Crystal; Symmetry; System; Theory; Remark; Lowest principal value of the saddle's elastic dipole less the ground state's orientation average (positive if it expands the crystal) [eV]; Middle principal value of the saddle's elastic dipole less the ground state's orientation average (positive if it expands the crystal) [eV]; Highest principal value of the saddle's elastic dipole less the ground state's orientation average (positive if it expands the crystal) [eV]
wurtzite ZnO; P63mc; Br migration by the interstitial mechanism, path: the lowest for long-range travel, charge -1; HSE06; "a rival form or path lies close; not checked against measurements"; -9.0; -4.6; -0.4
zinc blende InP; -; Sc–vacancy pair moving on the In sublattice, path: the lowest for long-range travel, charge -3; PBEsol; "a rival form or path lies close; the same calculation in r2SCAN missed its lab check"; -3.2; 1.6; 4.0
tetragonal ZrSiO4; I41/amd; C interstitial migration, path: the lowest for long-range travel along one line, charge -2; r2SCAN; "a rival form or path lies close; not checked against measurements"; -22.7; -8.5; -1.2
cassiterite (SnO2); -; Be interstitial migration, path: the lowest for long-range travel along one line, charge +2; r2SCAN; not checked against measurements; -2.7; -0.1; 2.9
cubic Sc2O3; Ia-3; Ge migration by the vacancy mechanism, path: the lowest for long-range travel, on Sc's site, paired with a vacancy of Sc, charge -2; r2SCAN; "a rival form or path lies close; not checked against measurements"; -11.7; -3.4; 6.9
hexagonal La2O3; P-3m1; Au migration by the interstitial mechanism, path: the lowest for long-range travel within one plane, charge +1; r2SCAN; "a rival form or path lies close; not checked against measurements"; -5.7; -4.5; -1.7
cubic CaF2; Fm-3m; Co interstitial migration, path: the lowest for long-range travel, charge +1; HSE06; "the supercell may bias an open shell's anisotropy; not checked against measurements"; 1.0; 8.6; 14.3
cubic MgO; Fm-3m; Pd interstitial migration, path: the lowest for long-range travel, charge 0; PBEsol; not checked against measurements; -3.4; -0.2; 4.8
sinoite (Si2N2O); -; Pd interstitial migration, path: the lowest for long-range travel along one line, charge +1; r2SCAN; "a rival form or path lies close; the supercell may bias an open shell's anisotropy; not checked against measurements"; 1.9; 2.9; 8.1
rutile GeO2; P42/mnm; Sb migration by the interstitial mechanism, path: the lowest for long-range travel, charge +3; PBEsol; "a rival form or path lies close; not checked against measurements"; -14.7; 3.0; 11.6
alpha-BeO; -; Zn–vacancy pair moving on the Be sublattice, path: the lowest for long-range travel within one plane, charge -2; r2SCAN; "a rival form or path lies close; not checked against measurements"; -5.3; -1.3; 6.0
cubic Y2O3; Ia-3; Mn interstitial migration, path: the lowest for long-range travel, charge +3; PBEsol; "depends on the cell's size; a rival form or path lies close; the supercell may bias an open shell's anisotropy; not checked against measurements"; -16.0; -3.1; 7.4
theta-Al2O3; -; Ru interstitial migration, path: the lowest for long-range travel along one line, charge +1; r2SCAN; "the supercell may bias an open shell's anisotropy; a doubtful electronic state; not checked against measurements"; 0.2; 3.8; 5.2
hafnon (HfSiO4); -; Ru interstitial migration, path: the lowest for long-range travel along one line, charge +1; PBEsol; "a change of spin could lower the barrier; the supercell may bias an open shell's anisotropy; not checked against measurements"; -2.5; 2.5; 3.1
rock-salt TiN; Fm-3m; V migration by the vacancy mechanism, path: the lowest for long-range travel, on Ti's site, paired with a vacancy of Ti; r2SCAN; "a rival form or path lies close; not checked against measurements"; 4.7; 4.7; 25.0
B3 AlAs; -; Si interstitial migration, path: the lowest for long-range travel, charge +2; HSE06; not checked against measurements; 1.4; 4.7; 4.7
c-BAs; -; La–vacancy pair moving on the B sublattice, path: the lowest for long-range travel, charge -3; HSE06; not checked against measurements; -5.4; -2.9; 2.9
ZB GaAs; -; Cl interstitial migration, path: the lowest for long-range travel, charge -1; r2SCAN; this method missed its lab check; -4.7; -1.2; 10.0
cubic ZrN; -; Pd–vacancy pair moving on the Zr sublattice, path: the lowest for long-range travel; r2SCAN; "a rival form or path lies close; not checked against measurements"; -3.4; 5.4; 17.3
face-centered cubic Au; -; C interstitial migration, path: the lowest for long-range travel; r2SCAN; the same calculation in PBEsol missed its lab check; -3.9; 0.9; 0.9
BN; F-43m; Ge migration by the interstitial mechanism, path: the lowest for long-range travel, charge +2; PBEsol; "a rival form or path lies close; not checked against measurements"; -28.4; -3.9; 34.0
zinc-blende GaP; F-43m; Sn migration by the interstitial mechanism, path: the lowest for long-range travel, charge +2; r2SCAN; "a rival form or path lies close; not checked against measurements"; -3.6; 0.1; 2.6